calcium-intercalated graphite (CaC6)
functional: DFT (PBEsol)
formation energy: -0.1 eV/atom

ZnAg2Pd2 (I4/mmm)
functional: PET-OMat-S (machine-learned potential)
formation energy: -0.3 eV/atom

FeCo4Pd (P2/m)
functional: DFT-LDA
remark: doubtful: it includes the strain energy of another functional's geometry
formation energy: 0.1 eV/atom

RhLiKRbH6 (P3m1)
functional: PET-OMAD-S (machine-learned potential)
formation energy: -0.4 eV/atom